Computed values

crystal & space group & system & functional & remark & result \\
\hline
WTi2SiC4 & P3m1 & - & DFT (LDA) & - & N(E) within ~0.2 eV of EF 0.333 states/eV per atom \\
Ti5MoCo4 & P4/mmm & +0.75% biaxial strain in the (001) plane & OFR2 & - & N(E) within ~0.2 eV of EF 1.014 states/eV per atom \\
CoRhCl6 & R-3 & at 6 GPa & r2SCAN+SOC & doubtful: the run may have ended in a false, metastable or unconverged electronic or spin state & N(E) within ~0.2 eV of EF 0.678 states/eV per atom; maximum site-projected spin moment 2.588 μ_B; max. abs. orbital moment on a single atom 0.078 μ_B \\
Cr2ZnC & R-3m & - & DFT (LDA) & - & N(E) within ~0.2 eV of EF 0.990 states/eV per atom; average band velocity magnitude at EF 2.391 10⁵ m/s \\
La & I4/mmm & - & PBEsol+D3 & - & N(E) within ~0.2 eV of EF 1.759 states/eV per atom; average band velocity magnitude at EF 4.453 10⁵ m/s \\
ZrSnSSe3 & Cm & +1.6% equibiaxial strain in (100), other strain components zero & rVV10 & - & N(E) within ~0.2 eV of EF 0.296 states/eV per atom; elastic strain energy 4.606 meV atom⁻¹; avg. in-plane stress (+ = tension) 1.690 GPa \\
TiGe & P213 & - & DFT-PBEsol & - & N(E) within ~0.2 eV of EF 0.974 states/eV per atom \\
Pt2Si3 & P63/mmc & +1% strain along the [11-20] axis, no transverse cell relaxation & WC & - & N(E) within ~0.2 eV of EF 0.298 states/eV per atom \\
SnAs2Se2Te2 & I-4m2 & with the lattice vectors of SnSb2Se2Te2 & DFT-PBEsol & doubtful & N(E) within ~0.2 eV of EF 0.449 states/eV per atom \\
Mn4FePtNi4 & P4/m & - & DFT-PBEsol & - & N(E) within ~0.2 eV of EF 0.795 states/eV per atom; near-EF spin polarization -49.06 %; maximum site-projected spin moment 3.457 μ_B; local orbital moment on the most magnetic species 0.014 μ_B; Hill-averaged shear modulus GH 61.81 GPa; Hill Young's modulus EH 165.8 GPa \\
Sc4Te3Se & Cmmm & +2.4% uniaxial deformation along [100] & hybrid DFT (HSE06) & - & N(E) within ~0.2 eV of EF 0.421 states/eV per atom \\
LaFe2Ge & P63/mmc & - & DFT (r2SCAN) & - & N(E) within ~0.2 eV of EF 0.739 states/eV per atom; near-EF spin polarization -47.48 %; Hill-averaged shear modulus GH 36.57 GPa; Hill Young's modulus EH 95.34 GPa; c11 183.8 GPa; c12 68.44 GPa \\
LaMn2GeSi & I4mm & +1.5% biaxial strain in the (001) plane & AM05 & - & N(E) within ~0.2 eV of EF 0.637 states/eV per atom; near-EF spin polarization -18.06 %; maximum site-projected spin moment 1.840 μ_B \\
V2Co3Pt & C2 & - & SOGGA11 & - & N(E) within ~0.2 eV of EF 1.483 states/eV per atom; near-EF spin polarization -36.04 %; maximum site-projected spin moment 0.907 μ_B \\
Hg4SnSe2Te3 & Imm2 & - & DFT-PBEsol & - & N(E) within ~0.2 eV of EF 0.318 states/eV per atom \\
V5Ru3 & P4/mmm & - & r2SCAN-L & - & N(E) within ~0.2 eV of EF 1.122 states/eV per atom \\
Hf2MnCo3 & R-3m & -1.5% biaxial strain in the (0001) plane & WC & - & N(E) within ~0.2 eV of EF 1.140 states/eV per atom; near-EF spin polarization 5.47 %; maximum site-projected spin moment 1.643 μ_B \\
Ni2Nb2Si3Ge & P4mm & with the lattice vectors of Ni2Mo2Si3Ge & AM05 & - & N(E) within ~0.2 eV of EF 0.674 states/eV per atom \\
Al3Cu4 & I4/mmm & -0.5% uniaxial strain along [001] & DFT-PBEsol & - & N(E) within ~0.2 eV of EF 0.192 states/eV per atom; elastic strain energy 0.145 meV atom⁻¹ \\
LaTiCu2Ni2 & P-3m1 & - & DFT (r2SCAN) & - & N(E) within ~0.2 eV of EF 0.645 states/eV per atom \\
PdNiGe2 & P21/m & -1.2% uniaxial strain along [001] & TASK & - & N(E) within ~0.2 eV of EF 0.301 states/eV per atom \\
Pt5Zn3 & Cmmm & +1% uniaxial deformation along [001] & TM & - & N(E) within ~0.2 eV of EF 0.530 states/eV per atom \\
TaRuCoGa & F-43m & (111)-plane biaxial strain: +2% & hybrid DFT (HSE06) & - & N(E) within ~0.2 eV of EF 0.249 states/eV per atom; near-EF spin polarization 98.74 %; maximum site-projected spin moment 1.528 μ_B \\
rocksalt TaN & - & at 2.5 GPa & DFT (r2SCAN) & - & N(E) within ~0.2 eV of EF 0.396 states/eV per atom; average band velocity magnitude at EF 10.24 10⁵ m/s \\
In4GaAs3Bi2 & Imm2 & - & BEEF-vdW & - & N(E) within ~0.2 eV of EF 0.491 states/eV per atom \\
Sc3Sn & Pm-3m & - & PBEsol+SOC & - & N(E) within ~0.2 eV of EF 1.987 states/eV per atom \\
YFe2Sn2 & I4/mmm & with the lattice vectors of YPd2Sn2 & SCAN & - & N(E) within ~0.2 eV of EF 0.718 states/eV per atom; near-EF spin polarization -55.69 %; maximum site-projected spin moment 2.907 μ_B \\
HfSn2 & Cmcm & [001], [010] shear strain component = +4.5% & DFT-PBEsol & - & N(E) within ~0.2 eV of EF 0.373 states/eV per atom; elastic strain energy 6.570 meV atom⁻¹; shear stress 2.054 GPa \\
Co4InNi & P-6m2 & - & HSEsol & - & N(E) within ~0.2 eV of EF 0.246 states/eV per atom; near-EF spin polarization -15.37 %; maximum site-projected spin moment 2.238 μ_B \\
Sc2PSe & Pmmn & (001)-plane biaxial strain: +0.75% & HSE12 & - & N(E) within ~0.2 eV of EF 0.240 states/eV per atom; elastic strain energy 1.462 meV atom⁻¹; avg. in-plane stress (+ = tension) 1.557 GPa \\
Co5Ni3 & Cmmm & - & DFT-PBEsol & - & N(E) within ~0.2 eV of EF 1.095 states/eV per atom; near-EF spin polarization -71.80 %; maximum site-projected spin moment 1.635 μ_B \\
IrCo8 & I4/mmm & at 16 GPa & DFT-PBEsol & - & N(E) within ~0.2 eV of EF 1.373 states/eV per atom; near-EF spin polarization -28.46 %; maximum site-projected spin moment 1.494 μ_B \\